Computed values

[HSE06 on r²SCAN geometries] low-density amorphous InGaZnO4 (5.24 g/cm³), O atom (bonded to 2 In and 2 Zn; 3.64 Å from the defect) at interstitial H (charge +1; as a hydroxyl; nearest metals Zn at 2.5 Å, Zn at 2.5 Å, In at 2.8 Å, In at 2.8 Å and Ga at 2.9 Å) (remark: such values missed their lab check; a learned potential made the glass; includes a lasting rearrangement of the glass): quadrupole coupling C_Q of ¹⁷O = -1.96 MHz
[LAK on r²SCAN geometries] a-In–Ga–Zn–O with cation ratio In:Ga:Zn = 2:1:1, O atom (bonded to 2 In and 1 Ga; 3.05 Å from the defect) at an O vacancy holding one H (charge +1; as H on metal; the missing O was bonded to 1 In, 1 Ga and 1 Zn; nearest metals Ga at 1.7 Å, Zn at 2.1 Å, In at 2.1 Å, In at 3.6 Å and In at 3.8 Å) (remark: such values missed their lab check; a learned potential made the glass): quadrupole coupling C_Q of ¹⁷O = 4.94 MHz
[HSE06 on r²SCAN geometries] amorphous In-Zn oxide (In:Zn = 1:1), O atom (bonded to 3 In and 1 Zn; 3.91 Å from the defect) at interstitial H (charge -1; as a hydroxyl; nearest metals In at 2.6 Å, In at 2.7 Å, In at 2.7 Å, Zn at 2.9 Å and Zn at 3.1 Å) (remark: such values missed their lab check; a learned potential made the glass; metals trap two of the electrons, and in HSE06 such forms are almost never as stable as charge +1; includes a lasting rearrangement of the glass): quadrupole coupling C_Q of ¹⁷O = -1.75 MHz
[r2SCAN meta-GGA] a-In–Ga–Zn–O with cation ratio In:Ga:Zn = 2:2:1, O atom (bonded to 2 Ga and 1 Zn at 1.84 to 2.02 Å), defect-free, quenched sample 3 (remark: such values missed their lab check; a learned potential made the glass): quadrupole coupling C_Q of ¹⁷O = 5.28 MHz, field-gradient asymmetry η = 0.64
[LAK on r²SCAN geometries] amorphous In-Ga-Zn oxide (In:Ga:Zn = 1:3:6), O atom (bonded to 1 Ga and 3 Zn at 1.89 to 2.05 Å), defect-free, quenched sample 2 (remark: such values missed their lab check; a learned potential made the glass): quadrupole coupling C_Q of ¹⁷O = -1.78 MHz
[LAK on r²SCAN geometries] amorphous In-Ga-Zn oxide (In:Ga:Zn = 5:1:3), O atom (bonded to 2 In and 2 Zn; 3.23 Å from the defect) at interstitial H (charge -1; as a hydroxyl; nearest metals Zn at 2.4 Å, Zn at 2.5 Å, In at 2.5 Å, In at 2.9 Å and In at 3.3 Å) (remark: such values missed their lab check; a learned potential made the glass; it may ionize in a larger cell; metals trap two of the electrons, and in HSE06 such forms are almost never as stable as charge +1; includes a lasting rearrangement of the glass): quadrupole coupling C_Q of ¹⁷O = -2.71 MHz
[HSE06 on r²SCAN geometries] a-In–Ga–Zn–O with cation ratio In:Ga:Zn = 10:1:1, O atom (bonded to 4 In at 2.08 to 2.40 Å), defect-free, quenched sample 4 (remark: such values missed their lab check; a learned potential made the glass): quadrupole coupling C_Q of ¹⁷O = 1.46 MHz